With hybrid DFT (HSE06), we obtain for rhombohedral AlYPAs (R3m, #160) a calculated band gap of 1.78 eV.

With DFT (PBEsol), we obtain for cubic GaIrBe4 (F-43m, #216) a bulk modulus of 190 GPa.

Calculations on ZrV2Ga4 (I4/mmm) with DFT (r2SCAN) yield a density of states within about 0.2 eV of the Fermi level of 0.334 states/eV per atom.

With hybrid DFT (HSE06), we obtain for BaAg2Sn2 (Fmmm) a calculated band gap of 0.00 eV.

Calculations on tetragonal Rb2N3I (P4/mbm, #127) with r2SCAN+D3(BJ) yield a formation energy of -0.80 eV/atom.

Calculations on ilmenite-type zinc metagermanate (+3% equibiaxial strain in (11-20), other strain components zero) with DFT (r2SCAN) (remark: without LO-TO splitting) yield a highest zone-center phonon of 673 cm-1.

Calculations on monoclinic PbSi3C3Sn (Pm, #6) ((001) plane strained biaxially by -1%) with DFT (PBEsol) yield a lowest optical phonon at the zone centre (negative if imaginary) of 67.46 cm⁻¹.

With hybrid DFT (HSE06), we obtain for monoclinic Cd3LiRbO4 (Cm, #8) a density of 5.839 g/cm³, a mean distance to the nearest neighbour of 2.180 Å, a lattice constant a of 12.01 Å, a lattice constant b of 3.681 Å, a lattice constant c of 8.708 Å and a β of the conventional cell of 133.2 °.

Calculations on trigonal Ag2BaSe2 (P-3m1, #164) (lattice parameters set to SrAg2Se2 values) with vdW-DF2 (remark: without LO-TO splitting) yield a highest zone-center phonon of 152 cm-1.

With HISS+SOC, we obtain for trigonal ZrBaSb2O8 (P-3m1, #164) a calculated smallest direct gap of 5.399 eV.

Calculations on tetragonal Ga2Cu4Y (I4/mmm, #139) (lattice parameters set to YCu4Al2 values) with WC yield a density of states within about 0.2 eV of the Fermi level of 0.342 states/eV per atom.

Calculations on rhombohedral Ni2LaGe (R-3m, #166) with DFT (PBEsol) yield a bulk modulus of 102 GPa.

With r2SCANh, we obtain for orthorhombic AlAgSeTe (I212121, #24) a calculated band gap of 2.13 eV.

Calculations on cubic In2Rh (Fm-3m, #225) with DFT (PBEsol) (remark: without LO-TO splitting) yield a highest zone-center phonon of 168 cm-1.

With r2SCAN+D3(BJ), we obtain for orthorhombic HfSr2Se4 (Pbam, #55) a mean electronic relative permittivity of 6.174 and a long-wavelength refractive index (mean over directions) of 2.485.

With DFT (PBEsol), we obtain for trigonal ScLiSSe (P3m1, #156) a lowest optical phonon at the zone centre (negative if imaginary) of 128.4 cm⁻¹.

With HSE12s, we obtain for orthorhombic In2GaZnAu4Ba2 (C222, #21) a volume of 25.2 Å³/atom.

With DFT (PBEsol), we obtain for V2CN (Amm2) a resistivity at 300 K of 48.1 μΩ cm.

With PET-MAD-S 1.6 (machine-learned potential), we obtain for trigonal BaLaKF6 (P3, #143) (remark: doubtful) a lowest optical phonon at the zone centre (negative if imaginary) of 33.75 cm⁻¹.

Calculations on In5GaAs6 (P3m1) with hybrid DFT (HSE06) yield a calculated band gap of 0.33 eV.

Calculations on monoclinic SnZrTiS6 (Cm, #8) ((001) plane strained biaxially by -0.8%) with HSE06+D3(BJ) yield a calculated smallest direct gap of 1.285 eV, an energy relative to the unstrained cell of 0.923 meV/atom and a mean in-plane stress, positive in tension of -0.897 GPa.

With hybrid DFT (HSE06), we obtain for trigonal Y3PBi2 (P-3m1, #164) an elastic constant C33 of 112.5 GPa, an elastic constant C44 of 55.82 GPa, a Poisson's ratio (Hill average) of 0.247, a longitudinal speed of sound in a polycrystal of 4.170 km/s, a transverse speed of sound in a polycrystal of 2.416 km/s and an elastic Debye temperature of 262.6 K.

With WC, we obtain for tetragonal Ag3ScLa2 (P4/mmm, #123) a formation energy of -0.25 eV/atom.

With HSE06+BSE, we obtain for orthorhombic tridymite (SiO2) (C2221) (+0.5% biaxial strain in the (001) plane) a binding energy of the lowest direct exciton of 1.370 eV and a refractive index at 589 nm with excitons of 1.536. When unstrained SiO2 (cristobalite) is measured, the refractive index is 1.487 (at 589 nm). When unstrained SiO2 (α-quartz, P3121) is measured, the exciton binding energy is 0.6 eV (single crystal, approximate, absorption edge minus first exciton peak).